DFT results

HSE06 predicts that CaHf(BO<sub>3</sub>)<sub>2</sub> [R-3, rhombohedral] has a calculated band gap of 6.99 eV.

r²SCAN gives CaLa<sub>2</sub>SnO<sub>6</sub> [R3, rhombohedral] an energy of formation of -3.02 eV/atom.

r2SCAN+rVV10 gives LiZnInF<sub>6</sub> [P321, trigonal] a density of 4.82 g/cm³, an energy above competing phases of 33 meV/atom and a cohesive energy of 4.09 eV/atom.

DD-r2SCANH with spin-orbit coupling gives beta-GeSe2 [P21/c] a calculated band gap of 2.80 eV. Experiment gives it a band gap of 2.5 eV (crystalline).

r²SCAN predicts that the (311) facet of Ca<sub>6</sub>TaO<sub>8</sub> [Fm-3m, cubic] has a surface energy of 0.89 J/m2.

r2SCAN+rVV10 predicts that the (100) facet of monoclinic GaAlO<sub>3</sub> [C2/m, monoclinic] has an ionization energy of 7.38 eV.

r²SCAN gives Ca<sub>7</sub>CoNb<sub>8</sub>F<sub>48</sub> [P-1, triclinic] an energy of formation of -3.53 eV/atom.

r²SCAN predicts that Li2HgSiSe4 [I-42m] has a volume of 24.0 Å³/atom.

r²SCAN gives Ti<sub>4</sub>CN<sub>2</sub> [Cmcm, orthorhombic] a net moment of 0.00 μB/atom.

r2SCAN+rVV10 gives the (120) facet of Ti3P-type Nb<sub>3</sub>Si a surface energy of 2.74 J/m2.

r²SCAN predicts that Pt<sub>2</sub>HfSi [Pnma, orthorhombic] has a density of 15.49 g/cm³, an energy above competing phases of 26 meV/atom, a cohesive energy of 6.68 eV/atom and a states at Fermi level of 0.28 per eV per atom.

r2SCAN+rVV10 gives the (0001) facet of Y<sub>4</sub>As<sub>3</sub> [R-3m, rhombohedral] a work function of 4.00 eV.

r²SCAN gives Hf<sub>2</sub>ZrN<sub>4</sub> [C2/m, monoclinic] an electronic permittivity by r2SCAN of 8.82.

r²SCAN gives FeRhAl<sub>2</sub> [P4/mmm, tetragonal] a density of 6.85 g/cm³, an energy above competing phases of 45 meV/atom, a cohesive energy of 4.98 eV/atom and a states at Fermi level of 0.40 per eV per atom.

r²SCAN gives the (011) facet of Ti<sub>4</sub>Mo<sub>2</sub>Si<sub>5</sub> [Ibam, orthorhombic] a surface energy of 2.09 J/m2.

r²SCAN predicts that AgZn2O(BO3) [P21/c] has an energy of formation of -1.60 eV/atom.

RPBE gives the (100) facet of Zr<sub>4</sub>BN<sub>3</sub> [Pm-3m, cubic] an adsorption energy of H by RPBE of -0.27 eV.

r²SCAN predicts that ScAgGe [P-62m, hexagonal] has an energy of formation of -0.60 eV/atom.

r²SCAN gives the (103) surface of TbAu2Al2 [P4/nmm] a surface energy of 1.30 J/m2.

HSE06 predicts that Sm<sub>2</sub>Si<sub>2</sub>O<sub>7</sub> [Fd-3m, cubic] (remark: 4f levels left out) has a calculated least direct gap of 6.60 eV.

r²SCAN gives a neutral N vacancy in SmNb<sub>2</sub>N<sub>4</sub> [Pnma, orthorhombic] (remark: 4f moments left out) a change of the net moment by a vacancy of 0.00 μB.

the study of adsorption in BEEF-vdW (on RPBE's structures) gives the (10-12) facet of HfZr<sub>2</sub>C<sub>3</sub> [P-3m1, trigonal] a spread of the adsorption energy of H over BEEF-vdW's ensemble of 0.11 eV.

r²SCAN gives Tc<sub>2</sub>FeSi [Fm-3m, cubic] a calculated band gap of 0.00 eV.

r2SCAN+rVV10, against HSE06's band edges predicts that a N substitutional on S in alpha-As<sub>4</sub>S<sub>4</sub> has a defect's acceptor level, above the valence-band top of 0.68 eV and a defect's deepest level, from the nearer band edge of 0.68 eV.